DFT results

| crystal | space group | functional | theoretical band gap [eV] |
|---|---|---|---|
| trigonal Mg3Sc2Al8Te8S10 | P-3m1 | HSE06+D3 | 2.59 |
| orthorhombic Mg2ZnO3 | Pnma | r²SCAN+rVV10 | 3.27 |
| monoclinic zinc diazide | C2 | HSE06 | 5.25 |
| rhombohedral Hf3CO4 | R-3m | DD-RSH-CAM with spin-orbit coupling | 2.18 |